First-principles data

At the HSE06 level, N on O's site near the interface of amorphous SiO2 on amorphous InGaZnO4 (1.1 Å into the amorphous InGaZnO4 from interface 2) (remark: one site in one model; one charge is only metastable; the glass itself may hold the carrier; includes a wider rearrangement of the stack; this method missed its lab check) shows an E(+3/+2) − EV, with EV of amorphous InGaZnO4 of -0.06 eV.
At the r²SCAN level, oxygen-vacancy–selenium complex near the interface of an amorphous Al2O3 film on amorphous InGaZnO4 (0.2 Å into the amorphous InGaZnO4 from interface 1) (remark: one site in one model; the glass itself may hold the carrier; the passivant doesn't stay bonded at the defect; includes a wider rearrangement of the stack; its depth differs with its charge; the same calculation in HSE06 missed its lab check) shows an E(+4/+2) − EV, with EV of amorphous InGaZnO4 of 1.40 eV.
At the HISS level, Zn-on-Hf substitutional defect near the amorphous HfO2/amorphous InGaZnO4 heterointerface (5.5 Å into the amorphous HfO2 from interface 2, at a site bonded to 7 O) (remark: one site in one model; involves a charge at which the stack's own anions bond to each other; the same calculation in HSE06 missed its lab check) shows an E(0/-2) − EV, with EV of amorphous InGaZnO4 of 2.29 eV.